Q: What does r2SCAN+rVV10 with HSE06 band edges give for the orthorhombic perovskite NaMgF₃ (010)/HfO₂ (010) (Pbca) heterojunction?
A: The valence band discontinuity ΔEv (positive if higher in the film) is -2.72 eV and the conduction band discontinuity ΔEc (positive if higher in the film) is 0.878 eV.

Task: estimate the HSE06 with r2SCAN's spin-orbit shift result for a WS₂/ZrSSe heterobilayer.
Answer: calculated Eg(bottom layer) 1.38 eV and calculated Eg(top layer) 2.04 eV

Q: What does r2SCAN+rVV10 give for Aea2 Si2CN4(100) on I4/mmm Ca4Bi2O(001)?
A: The work of separation (WoS) is 0.889 J/m², the minimum atom–atom distance between film and substrate is 2.28 Å and the interface dipole is 1.34 eV.

Task: estimate the r2SCAN+rVV10 with HSE06 band edges result for the tetragonal Bi₂OS₂ (001)/orthorhombic SiSe₂ (110) heterojunction.
Answer: valence band discontinuity ΔEv (positive if higher in the film) 0.735 eV and conduction band discontinuity ΔEc (positive if higher in the film) -0.982 eV